Computed values

r2SCAN+rVV10 predicts that CsAsCl₄ (space group P2₁) has a hole mass along the b-axis of 1.4 m_0, an effective hole mass 7° away from the [101] direction of 8.3 m_0 and an effective hole mass 7° away from the [101̄] direction of 49 m_0.
r²SCAN gives Rb2GeCl2F4 (space group C2/m) a hole mass along the b-axis of 3.7 m_0 and a mh* along a of 7.0 m_0.
r²SCAN predicts that Al₂CrS₄ (space group P1̄) has an effective hole mass 10° away from the [111̄] direction of 0.47 m_0, an effective hole mass 26° away from the [11̄1] direction of 2.2 m_0 and an effective hole mass 13° away from the [11̄1̄] direction of 8.4 m_0.
r2SCAN+U gives MnAs₃O₉ (space group C222₁) a hole mass along the b-axis of 7.5 m_0, a mh* along a of 12 m_0 and a hole effective mass along c of 15 m_0.